Calculated properties

1. amorphous In-Ga mixed oxide with a molar In-to-Ga ratio of 1:5, O atom (bonded to 3 Ga at 1.83 to 2.00 Å), defect-free, quenched sample 7: r2SCAN (remark: such values missed their lab check; a learned potential made the glass) C_Q (e²qQ/h) of ¹⁷O 4.75 MHz, asymmetry ηQ of the quadrupole coupling tensor 0.49
2. bare Ge(100), with buckled dimers (p(2×2)), band of the antisymmetric C-H stretch of CH2 bonded to C and N (the higher in wavenumber of 2 such; 2 modes per cell) at the reacting site after the step Hf(NEtMe)4 → Hf(NEtMe)3* + NEtMe*, 1.3 nm² cell: rev-vdW-DF2 (remark: not checked against measurements; the product may have lower forms) IR intensity per cell with the field normal to the surface 2.0 km/mol
3. amorphous Ga-Zn oxide (Ga:Zn = 1:2), O atom (bonded to 4 Zn; 3.37 Å from the defect) at an O vacancy with one H 3.9 Å away (charge -1; as H on metal; the missing O was bonded to 4 Zn; the metals nearest to the vacant site are Zn at 1.6 Å, Zn at 1.8 Å, Zn at 1.9 Å, Zn at 2.1 Å and Zn at 2.9 Å): HSE06 on r2SCAN geometries (remark: such values missed their lab check; a learned potential made the glass; it may ionize in a larger cell; metals trap two of the electrons, and in HSE06 such forms are almost never as stable as charge +1) C_Q (e²qQ/h) of ¹⁷O -2.64 MHz
4. clean (110) surface of molybdenum, band of the C-H stretch of CH3 bonded to Mo and Si (the highest in wavenumber of 3 such; 2 modes per cell) at the reacting site after the step SiHMe3 → SiMe3* + H*, 1.1 nm² cell: rev-vdW-DF2 (remark: not checked against measurements; the product may have lower forms) IR intensity per cell with the field normal to the surface 6.2 km/mol
5. amorphous In-Ga mixed oxide with a molar In-to-Ga ratio of 2:1, H atom (neighbours Ga at 1.68 Å (which has 4 O), In at 1.90 Å (5 O); nearest O at 2.30 and 2.40 Å) at interstitial H (charge -1; as H on metal; nearest metals Ga at 1.7 Å, In at 1.9 Å, Ga at 3.0 Å, In at 3.2 Å and In at 3.4 Å): r2SCAN (remark: such values missed their lab check, which had only other elements; a learned potential made the glass; the structure isn't a minimum in HSE06; usually not the lowest form at this charge) quadrupolar coupling C_Q(²H) 0.061 MHz, asymmetry ηQ of the quadrupole coupling tensor 0.41
6. an O vacancy with added H near the interface of amorphous HfO2 on amorphous Al2O3, 1.9 Å into the amorphous Al2O3 from interface 1: HISS (remark: one site in one model; the passivant doesn't stay bonded at the defect; the same calculation in HSE06 missed its lab check) thermodynamic charge-state transition energy (+3/+1) measured from the valence band top of amorphous HfO2 3.51 eV
7. normal spinel magnesium aluminate, Bi_Mg: HSE06 E_ZPL (electron capture, initial charge +2) 5.55 eV, relaxation energy for electron capture in charge state +2 1.06 eV, average phonon energy for electron capture in charge state +2 92 meV, lower limit of the Huang-Rhys parameter for electron capture at q = +2 11.5, classical ΔEb for nonradiative electron capture at charge +2 4.76 eV, vertical emission energy for radiative electron capture by the +2 state 4.49 eV
8. rutile germanium dioxide (P42/mnm, #136), (Si_Ge–Ga_Ge) defect complex, charge +1, spin 1, about Cs symmetry, nucleus: O with 3 Ge at 1.89 to 1.90 Å, 2.64 Å from the atom with the most spin, mean of 2 alike: r2SCAN on HSE06 geometries oxygen-17 quadrupole coupling constant (QCC) 7.11 MHz, site spin magnetisation (Voronoi-cell integration) 0.044 electrons
9. amorphous multicomponent oxide with In, Ga and Zn cations in a mole ratio of 2:1:2, Zn atom (bonded to 4 O at 1.93 to 2.29 Å), defect-free, quenched sample 7: r2SCAN (remark: such values missed their lab check; a learned potential made the glass) C_Q(⁶⁷Zn) 35.0 MHz, asymmetry ηQ of the quadrupole coupling tensor 0.65
10. clean (110) surface of tungsten, Al atom (bonded to 3 Cl, and to 3 W of the surface) of intact adsorbed AlCl3, coverage 0.88 per nm²: RPBE ΔSCF on r2SCAN+rVV10 geometries (remark: not checked against measurements; at best metastable, as a reacted form is lower) XPS chemical shift of Al 2p3/2 vs. Al bonded to 3 Cl in AlCl3(g) (adsorbate-free surface work function added) -3.94 eV
11. 4H-SiC (P63mc), Sc on Si's site next to a vacancy of C, 4H polytype, charge 0, spin 1/2, on the hexagonal site of C and the quasi-cubic site of Si, about Cs symmetry, nucleus: Si with 4 C at 1.88 to 1.89 Å, 6.28 Å from the atom with the most spin, mean of 2 alike: PBEsol on HSE06 geometries (remark: the isotropic part lacks core polarization) isotropic ²⁹Si hyperfine parameter A_iso -14.2 MHz, A_dip(²⁹Si) (A∥ = A_iso + 2A_dip) -1.11 MHz
12. single Sc atom on freestanding GaSe monolayer with one Se vacancy in the top Se layer: r2SCAN+rVV10 (remark: this method missed its lab check; may not be converged) penetration transition-state energy vs. free atom -3.03 eV, energy relative to bulk Sc at the transition state for passing through 1.17 eV, relative energy of the pass-through transition state (zero: adatom on pristine sheet) -0.54 eV
13. O adsorbed on clean ZrN(100), coverage 2.4 nm⁻², removal of one surface atom as ZrO2(g), 0.84 nm² cell: rev-vdW-DF2//r2SCAN+rVV10 (remark: not checked against measurements; a rebuilt layer, which a real surface needn't reach; an upper bound) removal energy of the most easily removed site found, with surface species providing any ligands 6.63 eV
14. product complex of the gas-phase protolysis Ru(Me-amd)2(CO)2 + HI → Ru(Me-amd)I(CO)2 + HMe-amd, singlet; HMe-amd: N,N'-dimethylacetamidine, Me-amd: N,N'-dimethylacetamidinate: ωB97X-D3(BJ) distance between the Ru and N atoms whose bond is broken in the reaction 2.17 Å, Mayer bond order for the ruthenium–nitrogen bond that undergoes cleavage in the reaction 0.38, distance between the H and I atoms whose bond is broken in the reaction 2.51 Å, Mayer bond order for the hydrogen–iodine bond that undergoes cleavage in the reaction 0.13, r(Ru–I) for the bond made in the reaction 2.70 Å, Mayer bond order of the Ru–I bond formed in the reaction 0.82
15. (0001)-oriented wurtzite Al0.67Sc0.33N between shorted (110)-oriented tungsten electrodes, 10 cation planes thick, ordered alloy with zigzag chains of the rarer cation, bcc W strained to fit the film, abrupt single-domain model: RPBE on r2SCAN+rVV10 geometries (remark: not checked against measurements) electric field across the film thickness (negative when opposing the polarisation) 2.2 MV/cm
16. CH2CH2I adsorbed on the (111) face of iridium already covered with 1.9 cyclopentadienyl ligands per square nanometer, 1.61 nm² cell: RPBE//rev-vdW-DF2 (remark: the same calculation in rev-vdW-DF2 missed its lab check on clean surfaces; the layer has a lower arrangement that the search missed; the clean surface's cell may differ in width) change in E_ads with respect to the pristine surface (positive = less strongly bound) 0.50 eV